GW (G0W0@PBEsol) run on ordered CdS0.5Se0.5 (P3m1) finished: calculated Eg = 1.3 eV